Simulation summary

According to DFT-PBEsol, the (101̄0) surface of hexagonal intermetallic FePt₅ (space group P6̄2m, no. 189) (film thickness 8.2 Å) has a specific surface energy of 2.38 J m⁻². According to hybrid DFT (HSE06), the (101̄1) surface of rhombohedral Y₄SeS₂ (space group R3̄m, no. 166) (film thickness 13.3 Å) (remark: doubtful: it includes the strain energy of another functional's geometry) has a specific surface energy of 1.06 J m⁻². At the DFT (r2SCAN) level, the (100) surface of tetragonal silver copper indium telluride (AgCuIn₂Te₄) (space group I4̄2m, no. 121) (film thickness 6.3 Å) shows a specific surface energy of 0.65 J m⁻². According to DFT-PBEsol, the (112̄0) surface of rhombohedral potassium magnesium cadmium arsenide (KMg₂Cd₂As₃) (space group R3̄m, no. 166) (film thickness 6.6 Å) has a specific surface energy of 0.56 J m⁻². According to hybrid DFT (HSE06), the (10-10) surface of BaPdGe2 (space group R-3m) (12.4 Å film) (remark: doubtful: it includes the strain energy of another functional's geometry) has a specific surface energy of 0.81 J m⁻². At the DFT-PBEsol level, the (101̄0) surface of hexagonal intermetallic MoCr₂ (space group P6₃/mmc, no. 194) (film thickness 8.2 Å) shows a specific surface energy of 3.27 J m⁻². At the r2SCAN+SOC level, the (111) surface of ceria (cerium(IV) oxide) (space group Fm3̄m, no. 225) (film thickness 15.6 Å) shows a specific surface energy of 0.86 J m⁻². As measured, CeO2 (Fm-3m) has a mean surface energy of 0.86 J/m² (surface enthalpy, hydrated surface, averaged over facets, calorimetry on nanoparticles). According to SevenNet-l3i5 (machine-learned potential), the (11-20) surface of NbPtGe (space group P-6m2) (12.9 Å film) has a specific surface energy of 1.00 J m⁻².